DFT results

DFT (r2SCAN) gives DySCl [P21/c] (at 600 K) a lattice thermal conductivity within one 100 nm grain (a) of 0.85 W/(m K), a lattice thermal conductivity within one 100 nm grain (b) of 1.3 W/(m K) and a lattice thermal conductivity within one 100 nm grain (c) of 1.4 W/(m K).
r²SCAN+rVV10 predicts that BeMgTe₂ [#122] (at a temperature of 600 K) has a lattice thermal conductivity within one 100 nm grain (a) of 4.2 W/(m K), a lattice thermal conductivity within one 100 nm grain (b) of 4.2 W/(m K) and a lattice thermal conductivity within one 100 nm grain (c) of 3.8 W/(m K).
DFT (r2SCAN) predicts that Al(SO4)F [C2/c] (at 600 K) has a lattice thermal conductivity within one 100 nm grain (a) of 3.2 W/(m K), a lattice thermal conductivity within one 100 nm grain (b) of 3.0 W/(m K) and a lattice thermal conductivity within one 100 nm grain (c) of 3.7 W/(m K).
DFT (r2SCAN) gives YBS3 [P21/c] (at 300 K) a lattice thermal conductivity within one 100 nm grain (a) of 1.5 W/(m K), a lattice thermal conductivity within one 100 nm grain (b) of 1.8 W/(m K) and a lattice thermal conductivity within one 100 nm grain (c) of 1.9 W/(m K).
DFT (r2SCAN) gives BeZn₃O₄ [#31] (at a temperature of 600 K) a lattice thermal conductivity within one 100 nm grain (a) of 5.0 W/(m K), a lattice thermal conductivity within one 100 nm grain (b) of 4.5 W/(m K) and a lattice thermal conductivity within one 100 nm grain (c) of 5.9 W/(m K).
DFT (r2SCAN) predicts that BeCd₄S₅ [#82] (at a temperature of 300 K) has a lattice thermal conductivity within one 100 nm grain (a) of 2.4 W/(m K), a lattice thermal conductivity within one 100 nm grain (b) of 2.4 W/(m K) and a lattice thermal conductivity within one 100 nm grain (c) of 2.2 W/(m K).
DFT (r2SCAN) predicts that T′-praseodymium cuprate (at a temperature of 300 K) has a lattice thermal conductivity within one 100 nm grain (a) of 6.5 W/(m K), a lattice thermal conductivity within one 100 nm grain (b) of 6.5 W/(m K) and a lattice thermal conductivity within one 100 nm grain (c) of 3.1 W/(m K).
DFT (r2SCAN) gives ZnCdS₂ [#33] (at a temperature of 300 K) a lattice thermal conductivity within one 100 nm grain (a) of 3.5 W/(m K), a lattice thermal conductivity within one 100 nm grain (b) of 3.9 W/(m K) and a lattice thermal conductivity within one 100 nm grain (c) of 3.8 W/(m K).